DFT results

According to r²SCAN, K2 Mg2 O7 Si2 (space group P-31m, trigonal) (at 4.5 GPa) has a lowest optical phonon at the zone centre (negative if imaginary) of 150.8 cm⁻¹.

At the PET-MAD-S 1.6 (machine-learned potential) level, Mo3Ag2Cu3 (space group Amm2) shows a volume of 14.9 Å³ per atom.

According to GGA-PBEsol, Ti4Cr (space group I4/m) (remark: without LO-TO splitting) has a highest zone-center phonon of 267 cm⁻¹.

At the r²SCAN level, the silver sodium tin fluoride AgNaSn2F6 (space group R3, rhombohedral) shows a calculated smallest direct gap of 3.626 eV.

According to Stillinger-Weber (force field), Zn7S3Te4 (space group Imm2) (+1.5% shear strain between [001] and [100]) (remark: without LO-TO splitting) has a highest zone-center phonon of 458 cm⁻¹.

According to GGA-PBEsol, the Ta-Nb-Pd compound Ta3NbPd8 (space group C2/m, monoclinic) has a volume of 15.3 Å³ per atom.

At the HSE level, B2 Bi1 Fe1 O6 (space group R-3, rhombohedral) (on the lattice of YFeB2O6) shows a magnetic moment of 0.50 μB per atom.

At the N12-SX level, the Ir-Cd compound IrCd2 (space group Fm-3m, cubic) (on the lattice of IrIn2) shows a calculated band gap of 0.00 eV.

At the GGA-PBEsol level, GaAl4Sb5 (space group Cm) shows a calculated band gap of 0.94 eV. Experimentally, Al0.8Ga0.2Sb (alloy, F-43m) has a band gap of 1.49 eV (300 K, cast ingot, p-type 8.6e17 to 2.8e18 cm-3, optical).

At the r²SCAN level, the cesium barium arsenide CsBaAs (space group P4/nmm, tetragonal) (remark: doubtful) shows a hole mass (harmonic mean over directions) of 1.285 m_e.

According to GGA-PBEsol, the lanthanum aluminum gallium nitride LaAl2GaN4 (space group Pmm2, orthorhombic) has a formation energy of -1.01 eV per atom.

At the EAM (force field) level, MoSi2-type Ti2Pd (space group I4/mmm) (-2.25% uniaxial strain along [100], other dimensions held) shows an energy relative to the unstrained cell of 4.092 meV/atom and a uniaxial stress, positive in tension of -3.467 GPa.

According to GGA-PBEsol, NaCaP (space group P-62m) has an electron effective mass of 0.26 electron masses.

According to HISS, Ba2Cd6BiSb (space group Amm2) (on the lattice of Ba2In6BiSb) has a calculated band gap of 0.00 eV.

According to SevenNet-l3i5 (machine-learned potential), Ge1 Li2 Se4 Sn1 (space group Cm, monoclinic) (remark: doubtful: the cell is unstable against strain in DFT) has a shear modulus (Hill average) of 9.48 GPa, a Young's modulus (Hill average) of 24.59 GPa, a Poisson's ratio (Hill average) of 0.297, a longitudinal speed of sound in a polycrystal of 2.813 km/s, a transverse speed of sound in a polycrystal of 1.510 km/s and an elastic Debye temperature of 169.4 K.

At the SOGGA level, the strontium tin nitride SrSnN2 (space group I-42d, tetragonal) shows a hole mass (harmonic mean over directions) of 0.558 m_e.

According to GGA-PBEsol, Al2 Mg1 S1 Se1 Te2 (space group P1, triclinic) has a formation energy of -0.78 eV per atom.

At the r²SCAN level, the Y-Nb-Ni compound YNb2Ni2 (space group I4/mmm, tetragonal) (remark: without LO-TO splitting) shows a highest zone-center phonon of 243 cm⁻¹.

At the GGA-PBEsol level, the Cu-Ir compound CuIr3 (space group Cmmm, orthorhombic) shows a density of states within about 0.4 eV of the Fermi level of 1.305 states/eV per atom, a shear modulus (Hill average) of 142.8 GPa, a Young's modulus (Hill average) of 373.7 GPa, a highest zone-centre vibration of the computed cell of 220.3 cm⁻¹, a Poisson's ratio (Hill average) of 0.308 and a longitudinal speed of sound in a polycrystal of 5.129 km/s.

According to r²SCAN, SrIn2O4 (space group Pnma) (-2% biaxial strain in the (010) plane) has a lowest optical phonon at the zone centre (negative if imaginary) of 74.42 cm⁻¹, a mean electronic relative permittivity of 4.173 and a long-wavelength refractive index (mean over directions) of 2.043.

According to mBEEF, the strontium calcium antimonide SrCa2Sb2 (space group P-3m1, trigonal) has an electron effective mass of 0.65 electron masses.

At the r²SCAN-L level, the Sc-Al-Ga compound ScAlGa (space group Cmcm, orthorhombic) (on the lattice of ScAlSi) shows a density of states within about 0.2 eV of the Fermi level of 0.492 states/eV per atom.

At the optB88-vdW level, the Rh-Cu-In-Sn compound Rh3Cu6InSn2 (space group C2/m, monoclinic) (+1.5% shear strain between [010] and [100]) shows a density of states within about 0.4 eV of the Fermi level of 0.375 states/eV per atom.

At the WC level, CaNiGe (space group P4/nmm) shows a calculated band gap of 0.00 eV.